DFT results

gas-phase reaction SiF(NMe2)3 → Si(NMe2)3 + F by a collision-limit estimate on ωB97M-V//PBE0-D3(BJ) (remark: not checked against measurements) -> log10 of an upper bound on the high-pressure rate constant in s⁻¹ (200 °C) -57.8, log10 of an upper bound on the high-pressure rate constant in s⁻¹ (300 °C) -44.6, log10 of an upper bound on the high-pressure rate constant in s⁻¹ (400 °C) -35.4
gas-phase reaction SiCl2(OH)2 → SiCl(OH)2 + Cl by a collision-limit estimate on ωB97M-V//PBE0-D3(BJ) (remark: not checked against measurements) -> log10 of an upper bound on the high-pressure rate constant in s⁻¹ (200 °C) -36.3, log10 of an upper bound on the high-pressure rate constant in s⁻¹ (300 °C) -27.0, log10 of an upper bound on the high-pressure rate constant in s⁻¹ (400 °C) -20.4
gas-phase reaction [Sr(NEtMe)2]2 → 2 Sr(NEtMe)2 by a collision-limit estimate on ωB97M(2)//PBE0-D3(BJ) (remark: not checked against measurements) -> log10 of an upper bound on the high-pressure rate constant in s⁻¹ (200 °C) -8.0, log10 of an upper bound on the high-pressure rate constant in s⁻¹ (300 °C) -3.2, log10 of an upper bound on the high-pressure rate constant in s⁻¹ (400 °C) 0.2
gas-phase reaction Si(OMe)3(OAc) → Si(OMe)3 + OAc by a collision-limit estimate on ωB97M(2)//PBE0-D3(BJ) (remark: not checked against measurements) -> log10 of an upper bound on the high-pressure rate constant in s⁻¹ (200 °C) -38.5, log10 of an upper bound on the high-pressure rate constant in s⁻¹ (300 °C) -28.3, log10 of an upper bound on the high-pressure rate constant in s⁻¹ (400 °C) -21.2
gas-phase reaction SnH3(SiMe3) → SnH3 + SiMe3 by a collision-limit estimate on PBE0-D3(BJ) (remark: not checked against measurements) -> log10 of an upper bound on the high-pressure rate constant in s⁻¹ (200 °C) -12.5, log10 of an upper bound on the high-pressure rate constant in s⁻¹ (300 °C) -7.1, log10 of an upper bound on the high-pressure rate constant in s⁻¹ (400 °C) -3.4
gas-phase reaction Rh(allyl)(CO)2 → Rh(allyl)(CO) + CO by a collision-limit estimate on ωB97M-V//PBE0-D3(BJ) (remark: not checked against measurements) -> log10 of an upper bound on the high-pressure rate constant in s⁻¹ (200 °C) -1.3, log10 of an upper bound on the high-pressure rate constant in s⁻¹ (300 °C) 2.1, log10 of an upper bound on the high-pressure rate constant in s⁻¹ (400 °C) 4.5
gas-phase reaction Sb(OiPr)3 → Sb(OiPr)2 + OiPr by a collision-limit estimate on ωB97M(2)//PBE0-D3(BJ) (remark: not checked against measurements) -> log10 of an upper bound on the high-pressure rate constant in s⁻¹ (200 °C) -16.7, log10 of an upper bound on the high-pressure rate constant in s⁻¹ (300 °C) -10.2, log10 of an upper bound on the high-pressure rate constant in s⁻¹ (400 °C) -5.7
gas-phase reaction ReCl → Re + Cl by a collision-limit estimate on r²SCAN-D4//PBE0-D3(BJ) (remark: not checked against measurements; a ground state's spin is unsure) -> log10 of an upper bound on the high-pressure rate constant in s⁻¹ (200 °C) -21.7, log10 of an upper bound on the high-pressure rate constant in s⁻¹ (300 °C) -15.4, log10 of an upper bound on the high-pressure rate constant in s⁻¹ (400 °C) -10.9
gas-phase reaction SiMe3(OEt) → SiMe2(OEt) + Me by a collision-limit estimate on ωB97M(2)//PBE0-D3(BJ) (remark: not checked against measurements) -> log10 of an upper bound on the high-pressure rate constant in s⁻¹ (200 °C) -24.8, log10 of an upper bound on the high-pressure rate constant in s⁻¹ (300 °C) -17.2, log10 of an upper bound on the high-pressure rate constant in s⁻¹ (400 °C) -11.8
gas-phase reaction Nb(NtBu)Cl3 → Nb(NtBu)Cl2 + Cl by a collision-limit estimate on CCSD(T)//PBE0-D3(BJ) (remark: not checked against measurements) -> log10 of an upper bound on the high-pressure rate constant in s⁻¹ (200 °C) -29.9, log10 of an upper bound on the high-pressure rate constant in s⁻¹ (300 °C) -21.5, log10 of an upper bound on the high-pressure rate constant in s⁻¹ (400 °C) -15.5
gas-phase reaction MgCp2 → MgCp + Cp by a collision-limit estimate on ωB97M(2)//PBE0-D3(BJ) (remark: not checked against measurements) -> log10 of an upper bound on the high-pressure rate constant in s⁻¹ (200 °C) -17.1, log10 of an upper bound on the high-pressure rate constant in s⁻¹ (300 °C) -10.7, log10 of an upper bound on the high-pressure rate constant in s⁻¹ (400 °C) -6.2
gas-phase reaction Sn(dmap)2 → Sn(dmap) + dmap, dmap: 1-dimethylamino-2-propoxo by a collision-limit estimate on ωB97M-V//PBE0-D3(BJ) (remark: not checked against measurements) -> log10 of an upper bound on the high-pressure rate constant in s⁻¹ (200 °C) -22.2, log10 of an upper bound on the high-pressure rate constant in s⁻¹ (300 °C) -14.6, log10 of an upper bound on the high-pressure rate constant in s⁻¹ (400 °C) -9.2